[DFT-PBEsol] BaNCOI (space group No. 62), point defect P(C), substitution level 1/8: total magnetization of the cell = 1 Bohr magnetons, largest single-site spin moment (m_max) = 0.175 Bohr magnetons
[DFT-r2SCAN] Cs2AuMnBr6 (space group I4/mmm), neutral Au interstitial, 30-atom cell: total magnetization of the cell = 13 Bohr magnetons, largest single-site spin moment (m_max) = 4.322 Bohr magnetons
[DFT (LDA)] SnGeSe2 (space group Pmn21), Al substituting for Sn, 25% Al: total magnetization of the cell = 0.931 Bohr magnetons, largest single-site spin moment (m_max) = 0.146 Bohr magnetons
[DFT-PBEsol] ilmenite-type ZnSnO3, point defect Co(Zn), x_Co = 12.5%: total magnetization of the cell = 3.074 Bohr magnetons, largest single-site spin moment (m_max) = 2.559 Bohr magnetons
[HISS] Fe3O4 (space group No. 38), point defect B(Fe) (site 1 of 2), substitution level 1/18: total magnetization of the cell = 5 Bohr magnetons, largest single-site spin moment (m_max) = 4.173 Bohr magnetons
[TASK] NaLiSiH6 (space group P312), neutral Na-on-Si antisite, 72-atom cell (remark: doubtful: the moment doesn't fit the electron count, so bands are partly filled on this k-mesh): total magnetization of the cell = 0.555 Bohr magnetons, largest single-site spin moment (m_max) = 0.021 Bohr magnetons
[DFT-PBEsol] Mg3Zn3S4Se2 (space group No. 8), point defect Sb(Se) (next to 2 Mg and 2 Zn), substitution level 1/6: total magnetization of the cell = 1 Bohr magnetons, largest single-site spin moment (m_max) = 0.278 Bohr magnetons
[WC] LaCrP2O8 (space group P-3), neutral H interstitial, 36-atom cell: total magnetization of the cell = 10 Bohr magnetons, largest single-site spin moment (m_max) = 3.611 Bohr magnetons
[DFT-r2SCAN] Ga2AlAs2Sb (space group Pm), neutral As vacancy (site 2 of 4), 24-atom cell (remark: doubtful: the moment doesn't fit the electron count, so bands are partly filled on this k-mesh): total magnetization of the cell = 0.851 Bohr magnetons, largest single-site spin moment (m_max) = 0.067 Bohr magnetons
[DFT-PBEsol] LiInP2O7 (space group P21), Mg substituting for Li, 1 in 6 (remark: doubtful: the cell isn't fully relaxed): total magnetization of the cell = 1 Bohr magnetons, largest single-site spin moment (m_max) = 0.264 Bohr magnetons
[HLE17] Al4NP2As (space group No. 25), neutral point defect V(N), periodic cell with 32 atoms: total magnetization of the cell = 0.992 Bohr magnetons, largest single-site spin moment (m_max) = 0.079 Bohr magnetons
[PBEsol+D3(BJ)] BaLaNO (space group Pmc21), neutral N interstitial, 32-atom cell: total magnetization of the cell = 1 Bohr magnetons, largest single-site spin moment (m_max) = 0.311 Bohr magnetons
[LMBJ] chalcopyrite AgGaSe2, point defect Pd(Ag), substitution level 1/10: total magnetization of the cell = 1 Bohr magnetons, largest single-site spin moment (m_max) = 0.627 Bohr magnetons
[DFT-PBEsol] alpha-NiMoO4 (space group No. 12), point defect Pt(Mo) (site 1 of 2), substitution level 1/4: total magnetization of the cell = 8 Bohr magnetons, largest single-site spin moment (m_max) = 1.500 Bohr magnetons
[DFT (LDA)] CrFCl2 (space group Immm), Br substituting for Cl, 1 in 16: total magnetization of the cell = 0.000 Bohr magnetons, largest single-site spin moment (m_max) = 2.986 Bohr magnetons
[DFT-HSE06] epsilon-InSe, point defect Ta(Se) (site 2 of 2), substitution level 1/16 (remark: doubtful): total magnetization of the cell = 0.500 Bohr magnetons, largest single-site spin moment (m_max) = 0.123 Bohr magnetons
[PBEsol+SOC] Na3CrH6 (space group No. 148), point defect Mn(Cr), substitution level 1/7: total magnetization of the cell = 20 Bohr magnetons, largest single-site spin moment (m_max) = 2.829 Bohr magnetons, largest absolute orbital contribution to an atom's magnetic moment = 0.015 Bohr magnetons
[WC] RbCrCl3 (space group No. 2), neutral point defect Cl(i), periodic cell with 30 atoms (remark: not the ground state): total magnetization of the cell = 23 Bohr magnetons, largest single-site spin moment (m_max) = 3.826 Bohr magnetons
[DFT-PBEsol] CsAuZnTe2 (space group No. 12), point defect Cu(Zn), substitution level 1/6 (remark: doubtful: the moment doesn't fit the electron count, so bands are partly filled on this k-mesh): total magnetization of the cell = 0.668 Bohr magnetons, largest single-site spin moment (m_max) = 0.114 Bohr magnetons
[BEEF-vdW] HgGa2S2Se2 (space group C2), Au substituting for Hg, 1 in 5: total magnetization of the cell = 0.925 Bohr magnetons, largest single-site spin moment (m_max) = 0.215 Bohr magnetons
[vdW-DF-cx] AuCoF6, Ni substituting for Co in a sheet, 1 in 4: total magnetization of the cell = 13 Bohr magnetons, largest single-site spin moment (m_max) = 2.924 Bohr magnetons
[optB86b-vdW] fergusonite LaNbO4 (space group C2/c), Al substituting for Nb, 1 in 4: total magnetization of the cell = 2 Bohr magnetons, largest single-site spin moment (m_max) = 0.492 Bohr magnetons
[DFT-PBEsol] ZnGaAlS4 (space group No. 82), point defect Cu(Zn), substitution level 1/5: total magnetization of the cell = 0.947 Bohr magnetons, largest single-site spin moment (m_max) = 0.291 Bohr magnetons
[r2SCAN+rVV10] ordered Cd0.75Zn0.25S0.5Te0.5 (space group No. 25), neutral point defect V(Cd) (next to 4 Te), periodic cell with 32 atoms (remark: doubtful: the moment doesn't fit the electron count, so bands are partly filled on this k-mesh): total magnetization of the cell = 0.667 Bohr magnetons, largest single-site spin moment (m_max) = 0.174 Bohr magnetons
[r2SCAN+rVV10] Na2In2SiS6 (space group Cc), Al substituting for Si, 1 in 4: total magnetization of the cell = 1 Bohr magnetons, largest single-site spin moment (m_max) = 0.339 Bohr magnetons
[BEEF-vdW] K7TaAs4 (space group No. 31), neutral point defect V(K) (9-fold site), periodic cell with 24 atoms: total magnetization of the cell = 0.999 Bohr magnetons, largest single-site spin moment (m_max) = 0.136 Bohr magnetons
[DFT-PBEsol] PbFCl-type NdSeF, neutral point defect V(Nd), periodic cell with 24 atoms (remark: doubtful): total magnetization of the cell = 18.45 Bohr magnetons, largest single-site spin moment (m_max) = 2.905 Bohr magnetons
[DFT-r2SCAN] ordered Si1.25Ge1.75N4 (space group No. 1), neutral point defect V(N) (site 14 of 16), periodic cell with 28 atoms (remark: doubtful): total magnetization of the cell = 0.500 Bohr magnetons, largest single-site spin moment (m_max) = 0.131 Bohr magnetons
[DFT-r2SCAN] Fe3Ge (space group Fm-3m), Pt substituting for Ge, 1 in 8 (remark: doubtful): total magnetization of the cell = 60.05 Bohr magnetons
[WC] α-SrCN2, point defect Se(N) (site 1 of 2), substitution level 1/16: total magnetization of the cell = 1 Bohr magnetons, largest single-site spin moment (m_max) = 0.398 Bohr magnetons
[DFT-HSE06] InGaP2 (space group R-3m), Cd substituting for In, 1 in 8 (remark: doubtful): total magnetization of the cell = 0.000 Bohr magnetons, largest single-site spin moment (m_max) = 0.000 Bohr magnetons
[DFT-r2SCAN] MoZnInF6 (space group No. 149), neutral point defect Mo(i), periodic cell with 27 atoms: total magnetization of the cell = 13 Bohr magnetons, largest single-site spin moment (m_max) = 2.459 Bohr magnetons